First-principles data

ZrAl3 (I4/mmm), (112) surface, outer planes as cut: Al2/Zr/Al/Al2 at depths of 0.0/0.6/0.7/1.3 Å, axes: 4.0 × 4.0 × 17.3 Å by rev-vdW-DF2 (remark: not checked against measurements) => surface energy (at mid-range chemical potentials) 1.5 J/m2, surface energy (Al-poor limit) 1.5 J/m2, surface energy (Al-rich limit) 1.4 J/m2
a free-standing (110) film of 6 cation layers cut from rutile (P42/mnm) TiO2, bare by PBEsol on r2SCAN+rVV10 geometries (remark: not checked against measurements) => surface energy (mean of both faces) 0.6 J/m2, absolute vacuum-level difference between the two surfaces 0.00 eV
titanium disilicide (Fddd), (113) face, outer planes as cut: Si/Si/Si/Ti at depths of 0.0/0.2/0.8/1.0 Å, axes: 4.8 × 8.3 × 8.5 Å by optB88-vdW//rev-vdW-DF2 (remark: not checked against measurements; in this method the crystal is unstable against its neighbouring phases) => surface energy (at mid-range chemical potentials) 1.8 J/m2
freestanding (001)-oriented Hf0.5Zr0.5O2 thin film 8 cation layers thick, cut from the ferroelectric orthorhombic Pca2_1 phase, polar axis [001], Hf planes alternating with Zr planes, adsorbed F⁻ (positive face) and F on O sites (negative face), each at a coverage of 1 per 26 Å² by HSE06 on r2SCAN+rVV10 geometries (remark: not checked against measurements) => surface energy (mean of both faces, relative to the crystal and free HF and H2O at 0 K) 1.0 J/m2, E − E_ref (ref.: bulk monoclinic P21/c with isolated HF and H2O at 0 K) 274.1 meV per cation, energy of the parent bulk crystal relative to the bulk monoclinic (P21/c) phase 67.1 meV per cation, vacuum level on the side the polarization points toward minus that on the opposite side -0.68 eV
a free-standing (11-20) film of 6 cation layers cut from α (corundum, R-3c) Al2O3, indexed on a 4.8 × 4.8 × 13.0 Å cell, with 2 NH3 taken up on each face per 36 Å² cell by r2SCAN on r2SCAN+rVV10 geometries (remark: not checked against measurements) => surface energy (mean of both faces, relative to the crystal and free NH3 at 0 K) 0.9 J/m2, energy with respect to the bulk α phase (corundum, R-3c) and gas-phase NH3 at 0 K 160.5 meV per cation, mean NH3 uptake energy per molecule, relative to the adsorbate-free film (negative if downhill) -1.578 eV
elemental ruthenium (P63/mmc), (30-34) face, vicinal, unreconstructed, terrace plane: (10-11), terrace termination: short d_12, edge termination: 2nd lowest PBEsol energy, min. CN: 7 (Ru) by LDA on rescaled PBEsol geometries (remark: not checked against measurements) => surface energy 3.7 J/m2
freestanding (001)-oriented ZrO2 thin film 2 cation layers thick, cut from the ferroelectric orthorhombic Pca2_1 phase, P_s along c, 1 × (OH⁻ on the + face, H⁺ on the − face) adsorbed per cell of area 27 Å² by r2SCAN+rVV10 (remark: not checked against measurements; it may have no barrier to the lower form; only metastable) => surface energy (mean of both faces, relative to the crystal and free H2O at 0 K) 1.3 J/m2, relative energy ΔE taking the bulk m-phase (P21/c) and isolated H2O at 0 K as zero 1110.3 meV per cation, E_rel with respect to the lowest minimum located for this film 11 meV per cation
freestanding (001)-oriented HfO2 thin film 4 cation layers thick, cut from the ferroelectric orthorhombic Pca2_1 phase, polar axis ∥ c, H2O adsorbed on both sides (2 per side per 26 Å² cell), the positive side losing 1 H⁺ per cell to the negative side by HSE06 on r2SCAN+rVV10 geometries (remark: not checked against measurements) => surface energy (mean of both faces, relative to the crystal and free H2O at 0 K) -0.1 J/m2, relative energy ΔE taking the bulk m-phase (P21/c) and isolated H2O at 0 K as zero 30.4 meV per cation, energy of the parent bulk crystal relative to the bulk monoclinic (P21/c) phase 72.4 meV per cation